crystal, case, method, remark, difference in gas-referenced transition-state energy between the covered and clean surfaces (covered − clean) [eV]
reaction chd* → cyclo[CH2CHCHCHCHCH]* + H* on Ru(0001) precovered with 0.6 cymene per nm², "1.59 nm² cell, chd: 1,3-cyclohexadiene, cymene: p-cymene", r2SCAN+rVV10//rev-vdW-DF2, the same calculation in rev-vdW-DF2 missed its lab check on clean surfaces' barriers; the clean surface's cell may differ in width; the top lies below the separated reactants or products, 0.30
the reaction MoHCp(CO)3* + H* → MoH(CO)3* + CpH* on Mo(110) precovered with 11.4 H per nm², 1.75 nm² cell, RPBE//rev-vdW-DF2, "the barrier may be far too high, as the path may not begin at the reactant's lowest pose; the path's real top is probably higher; only an estimate, as no saddle converged; the clean surface's cell may differ in width; the clean surface's value is doubtful", 0.89
reaction Rh(CH2CHCHCH2)(Cp)* → Rh(CH2CHCCH2)(Cp)* + H* on Rh(111) precovered with 10.2 O per nm², 1.57 nm² cell, r2SCAN+rVV10//rev-vdW-DF2, the same calculation in rev-vdW-DF2 missed its lab check on clean surfaces' barriers; the slab's lower magnetic state isn't used; it binds differently on the clean surface, 1.92
reaction Ir(EtCp)(chd)* → Ir(EtCp)* + chd* on Ir(111) precovered with 7.4 O per nm², "1.61 nm² cell, chd: 1,3-cyclohexadiene", optB88-vdW//rev-vdW-DF2, the same calculation in rev-vdW-DF2 missed its lab check on clean surfaces' barriers; the clean surface's value is doubtful; DFT didn't follow the whole path; it binds differently on the clean surface, 0.41